First-principles data

crystal  space group  case  theory  remark  result  measured
zinc-blende ZnSe  -  at 2 GPa  HSE  -  calculated smallest direct gap 2.504 eV  ZnSe (zincblende, F-43m) at ambient pressure: band gap 2.7 eV (298 K)
CdFeSn  P4/nmm  -  optB86b-vdW  doubtful: it includes the strain energy of another functional's geometry  energy of formation 0.2 eV/atom  -
O3 S1 Zn4  I-42m, no. 121  at 8 GPa  r²SCAN  -  change in volume -5.453 %  -
rhombohedral InSe  -  -2% strain applied along the [1-100] axis  TASK  -  calculated smallest direct gap 1.725 eV  unstrained InSe (rhombohedral, R3m): smallest direct gap 1.35 eV
Sc3Pb2 intermetallic  R-3m, no. 166  -  HSE  -  energy of formation -0.3 eV/atom  -
Cs3AsS3  R3m  -  r²SCAN  without LO-TO splitting  top optical phonon 364 cm-1  -
Ge1 In4 S1 Te6  P-3m1, no. 164  lattice parameters set to GeSc4STe6 values  rVV10  -  density of states within about 0.4 eV of the Fermi level 0.414 states/eV per atom  -
Cu2 S2 Si1 Te1  Imm2, no. 44  -  r²SCAN  -  volume 20 Å³/atom  -
zinc molybdenum nitride Zn3MoN4  Pmn2_1, no. 31  -  GGA-PBEsol  without LO-TO splitting  top optical phonon 836 cm-1  -
Ca1 Ge1 Hf1 O5  C2/c, no. 15  +1% isotropic strain within the (001) plane  GGA-PBEsol  without LO-TO splitting  top optical phonon 844 cm-1  -
O1 Sc4 Se3  Cmmm, no. 65  -  GGA-PBEsol  -  volume 17 Å³/atom  -
C1 Si3  P-6m2, no. 187  +2.25% biaxial strain in (0001), no Poisson relaxation  rSCAN  -  density of states within about 0.2 eV of the Fermi level 0.109 states/eV per atom  -
LiScPb2O6  R3  -0.8% uniaxial strain along [11-20]  GGA-PBEsol  without LO-TO splitting  top optical phonon 572 cm-1  -
zinc bismuth fluoride ZnBi2F8  C2/m, no. 12  -  G0W0+BSE  -  binding energy of the lowest direct exciton 1.248 eV; refractive index at 589 nm with excitons 1.698  -
manganese chromium selenide MnCr2Se4  P-1, no. 2  -1% isotropic strain within the (001) plane  r²SCAN  doubtful  net moment 0.0 μB/atom  -
LuCu4In  F-43m  +2.4% biaxial strain in the (001) plane  OFR2  -  density of states within about 0.2 eV of the Fermi level 0.113 states/eV per atom; energy relative to the unstrained cell 10.21 meV/atom; mean in-plane stress, positive in tension 4.391 GPa  -
Sn2SiGe5  Cm  -  r²SCAN  -  highest zone-centre vibration of the computed cell 378.5 cm⁻¹; energy of mixing from SnSi3 and SnGe3 in the Cm structure -2.583 meV/atom  -
C1 Mo1 N3 Zr3  Amm2, no. 38  -  GGA-PBEsol  -  bulk modulus 271 GPa  -
SrPdZn4 intermetallic  F-43m, no. 216  -  SevenNet-0 (machine-learned potential)  -  volume 18 Å³/atom  -
LaEuPd6Au4  Immm  -  r²SCAN  -  bulk modulus 127 GPa  -
Er2 Sb1 Se1  R-3m, no. 166  -  mBEEF  -  net moment 1.2 μB/atom  -
Ba3MoO6  C2/m  -1% biaxial strain in the (010) plane  r²SCAN  -  static permittivity 43  -
YTiInAl  P4mm  on the lattice of YScInAl  WC  -  density of states within about 0.2 eV of the Fermi level 0.825 states/eV per atom; mean Fermi velocity 2.583 10⁵ m/s; spin polarisation near the Fermi level 21.46 %; largest spin moment on one atom 0.837 μB  -
Hf2PtSe6  P-3m1  -  optB88-vdW  -  energy of formation -1.1 eV/atom  -